| Compound | Space group | Case | Functional | Remark | Result | experiment |
|---|---|---|---|---|---|---|
| SiO2 | Fd-3m | - | LAK | - | effective mass of electrons 0.61 mₑ | SiO2 (amorphous): electron mass = 0.5 m_e (film, tunnelling effective mass, thermally grown thin oxide, Fowler-Nordheim tunnelling) |
| CaSr₃Zn₂ | P4/mmm | (110) slab, 10.9 Å film | r2SCAN meta-GGA | - | theoretical VBM–CBM gap 0.00 eV | - |
| Ag₂O₆TeZn₂ | C2/m | (010) slab, 4.6 Å film | r2SCAN meta-GGA | - | conduction band minimum below the vacuum level 3.92 eV | - |
| Ni2CuSn4 | R-3m | - | HSE06 hybrid DFT | doubtful: it includes the strain energy of another functional's geometry | formation energy -0.18 eV/atom | - |